Q: What does r2SCAN meta-GGA give for Pb$_2$AlNbO$_6$ [#225]?
A: The direction-averaged hole mass m$_h$ (harmonic mean) is 0.454 m_0.

Task: estimate the r2SCAN meta-GGA result for Na$_2$MgZnSTe$_2$ [#8] (remark: doubtful).
Answer: direction-averaged hole mass m$_h$ (harmonic mean) 0.574 m_0

Task: estimate the r2SCAN meta-GGA result for Pb$_6$S$_5$Te [#12] (remark: doubtful).
Answer: direction-averaged hole mass m$_h$ (harmonic mean) 0.147 m_0

Q: What does DFT (PBEsol) give for K$_2$ScBO$_4$ [#82]?
A: The direction-averaged hole mass m$_h$ (harmonic mean) is 2.089 m_0, the shear modulus (VRH average) is 14.70 GPa, the Young's modulus (Voigt–Reuss–Hill average) is 41.31 GPa, the elastic constant C$_{11}$ is 134.4 GPa and the elastic constant C$_{12}$ is 42.29 GPa.